r2SCAN run on regular As-As bond with an added N atom near the Al₂O₃/As-terminated In₀.₅Ga₀.₅As(001) interface, in the In₀.₅Ga₀.₅As, 1.2 Å away from interface 1 with Al₂O₃, top (001) face, arsenic termination (remark: one site in one model; shallow levels aren't counted) finished: stable charge across the gap of In0.5Ga0.5As = -1 e